Computed values

Pb₄STe₃ (space group P4/mmm, No. 123), -1% uniaxial deformation along [001] by optPBE-vdW -> calculated minimum direct band gap 0.369 eV
Hg₃Mg₂Se₅ (space group I4̄m2, No. 119) by revM06 -> calculated minimum direct band gap 2.551 eV, median ħω of optical transitions 6.939 eV
Bi₂SrS₄ (space group Cmcm, No. 63) by HSE06 -> calculated minimum direct band gap 1.600 eV, median ħω of optical transitions 4.082 eV
Pt₂Hf₂S₃Se₅ (space group P3m1, No. 156), -1% uniaxial deformation along [11̄00] by r2SCAN+D3(BJ) -> calculated minimum direct band gap 1.214 eV
ZnCd₅SSe₅ (space group P3m1, No. 156) by HSE06 -> calculated minimum direct band gap 1.563 eV, harmonic mean of the directional hole effective masses 0.340 m_0
Cu₂La₂Ba₂Se₃S₃ (space group Pm, No. 6), +4.5% isotropic strain within the (001) plane by PBEsol+D3(BJ) -> calculated minimum direct band gap 1.118 eV
Nb₂SbO₇F (space group Cmmm, No. 65) by HSE06 -> calculated minimum direct band gap 3.801 eV, harmonic mean of the directional hole effective masses 2.059 m_0
C₂HgN₂Se₂ (space group P2₁/c, No. 14), -1% uniaxial deformation along [010] by r2SCAN+D4 -> calculated minimum direct band gap 2.609 eV
selenium trioxide (space group P4̄2₁c, No. 114), at p = 4 GPa by evGW0@r2SCAN -> calculated minimum direct band gap 5.562 eV
NbLa₂KO₆ (space group R3, No. 146) by DD-PBE0 -> calculated minimum direct band gap 5.988 eV, median ħω of optical transitions 10.42 eV
Bi₃SbSTe₅ (space group R3m, No. 160) by rev-vdW-DF2 -> calculated minimum direct band gap 0.329 eV
C₆H₁₄O₅ (space group C2, No. 5), at p = 3 GPa by DSH -> calculated minimum direct band gap 10.38 eV
zinc silicate-V (space group Imma, No. 74), -3% isotropic strain within the (001) plane by HSE06 -> calculated minimum direct band gap 4.473 eV, E_strain 18.28 meV atom⁻¹, average in-plane stress (σxx + σyy)/2 (tensile > 0) -10.14 GPa [expt.: unstrained Zn2SiO4 (willemite, R-3): band gap 5.4 eV]
C₁₀H₄N₂S₂ (space group P1̄, No. 2), +1% isotropic strain within the (010) plane by DD-r2SCANH -> calculated minimum direct band gap 4.069 eV
sulfur (space group C2/c, No. 15) by LC-ωPBE -> calculated minimum direct band gap 8.173 eV
Lu3AlO6 (space group R3), at 9 GPa by B3LYP -> calculated minimum direct band gap 6.603 eV
h-BN-type ZnO (space group P63/mmc) by r2SCAN -> calculated minimum direct band gap 1.489 eV [expt.: ZnO (P63mc): band gap 3.35 eV (300 K)]
GeCl₂Br₂ (space group C2/c, No. 15), at p = 4.5 GPa by LDA -> calculated minimum direct band gap 2.946 eV
cinnabar-type mercuric oxide, +2% [112̄0] uniaxial strain, lateral dimensions fixed by HSE06+D3 -> calculated minimum direct band gap 2.865 eV, E_strain 0.504 meV atom⁻¹, stress along the uniaxial loading direction (positive for tension) 0.736 GPa
BiSc₂SbS₆ (space group Cm, No. 8) by HSE06+D3(BJ) -> calculated minimum direct band gap 1.784 eV, harmonic mean of the directional hole effective masses 0.827 m_0
chalcopyrite copper aluminum ditelluride by TASK -> calculated minimum direct band gap 2.374 eV [expt.: band gap 2.06 eV (chalcopyrite, 300 K)]
RuMg₂H₆ (space group Fm3̄m, No. 225), +2% uniaxial deformation along [111] by HSE06 -> calculated minimum direct band gap 4.539 eV, E_strain 1.193 meV atom⁻¹, stress along the uniaxial loading direction (positive for tension) 2.628 GPa
NbBi₂KSe₆ (space group C2/m, No. 12) by r2SCANh (remark: doubtful) -> calculated minimum direct band gap 0.755 eV
sodium lanthanum titanate (space group P4/mmm, No. 123), with the lattice vectors of NaLaZr₂O₆ by r2SCAN -> calculated minimum direct band gap 2.247 eV